* HgPd<sub>5</sub> [C2/m]: r2SCAN meta-GGA volume 15.7 Å3/atom